Computed values

zinc blende SiGe, P–P complex (PSi–PSi), ordered alloy; HSE06 (remark: P_Si–P_Si(+2) can rearrange into a lower defect; P_Si–P_Si can rearrange into a lower defect); (+1/+2) double donor level above the valence band: 0.92 eV; (+1/+2) double donor level below the conduction band: 0.17 eV
(10-10)-oriented 2H-BaNiO3 surface [P63/mmc], terminated by Ba over O; r2SCAN+U; surface energy per unit area: 0.7 J m⁻²
BaCo2V2O8 [I41/acd], (112) surface, ending in half a plane of O over O, half a plane of Ba2O2, V, Co, half a plane of O and O; r2SCAN+U; on-site magnetic moment μ of the outermost Co atoms: 2.46 μ_B
(110)-oriented Ti13S24 surface [P-1], terminated by 12 S over 12 Ti; r2SCAN; vacuum work function: 5.7 eV